formula  space group  system  method  net magnetic moment μ [Bohr magnetons per atom]  measured
PdMnSb  I4̄m2, no. 119  on the lattice of CuMnSb  DFT (PBEsol)  0.00  unstrained PdMnSb (C1b, F-43m): saturation moment per atom = 1.32 μB
Sc2Os2O7  Fd-3m  -  r2SCAN meta-GGA  0.36  -
Bi₂FeAlO₆  R3, no. 146  -  SCAN  0.50  -
B2 TiCo  -  -  SCAN  0.44  -
α′-CoFe  -  -3% uniaxial strain along [110]  RPBE  2.31  unstrained CoFe (Pm-3m): saturation moment per atom = 2.5 μB (0 K)
VSe₂  -  free-standing 2D crystal  PW91  0.13  -
Na₂YMnF₇  Imma, no. 74  -  r2SCAN meta-GGA  0.00  -
Mn₂AgO₄  Fd3̄m, no. 227  -  PBE+U  1.00  -
CrN  I4/mmm, no. 139  +2.4% biaxial strain in the (001) plane, other dimensions held  r2SCAN meta-GGA  0.00  -
RbMnBi  P4/nmm, no. 129  -  r2SCAN meta-GGA  0.00  -
Rb2MnSe2  Ibam  -  PBEsol+U  1.00  -
MnOTe  Imm2, no. 44  -2% biaxial strain in the (001) plane  DFT (PBE)  0.00  -
AgFeO₂  Cmcm, no. 63  +3% uniaxial strain along [100], other dimensions held  HSE03  0.00  -
Gd2Au2GaP  P-6m2  -  DFT (PBEsol)  2.37  -
VSnSe₄  P3̄m1, no. 164  -  LDA (VWN)  0.18  -
MoSn₂S₆  C2/m, no. 12  -  DFT-LDA  0.00  -